Simulation summary

formula; symmetry; theory; result
CsLaZn2Cl8; R-3; r2SCAN + SOC; "valence-band spin splitting Δv 0.00 meV; valence-band spin-splitting strength αv 0.00 eV Å; spin splitting of the conduction band 0.00 meV; conduction-band spin-splitting coefficient α 0.00 eV Å"
LaSCl; P4/nmm; r2SCAN + SOC; "valence-band spin splitting Δv 0.00 meV; valence-band spin-splitting strength αv 0.00 eV Å; spin splitting of the conduction band 0.00 meV; conduction-band spin-splitting coefficient α 0.00 eV Å"
PbLi2GeO4; Pmn21; r2SCAN + SOC; "valence-band spin splitting Δv 10 meV; spin splitting of the conduction band 330 meV"
TlAtCl4; Fddd; r2SCAN + SOC; "valence-band spin splitting Δv 0.00 meV; valence-band spin-splitting strength αv 0.00 eV Å; spin splitting of the conduction band 0.00 meV; conduction-band spin-splitting coefficient α 0.00 eV Å"
InTlI2; Amm2; r2SCAN + SOC; "valence-band spin splitting Δv 180 meV; spin splitting of the conduction band 300 meV"
BaTeSe2; P2/m; r2SCAN + SOC; "valence-band spin splitting Δv 0.00 meV; valence-band spin-splitting strength αv 0.00 eV Å; spin splitting of the conduction band 0.00 meV; conduction-band spin-splitting coefficient α 0.00 eV Å"
Ga2PoS4; I4/m; r2SCAN + SOC; "valence-band spin splitting Δv 0.00 meV; valence-band spin-splitting strength αv 0.00 eV Å; spin splitting of the conduction band 0.00 meV; conduction-band spin-splitting coefficient α 0.00 eV Å"
CaAg6Cl8; P-3; r2SCAN + SOC; "valence-band spin splitting Δv 0.00 meV; valence-band spin-splitting strength αv 0.00 eV Å; spin splitting of the conduction band 0.00 meV; conduction-band spin-splitting coefficient α 0.00 eV Å"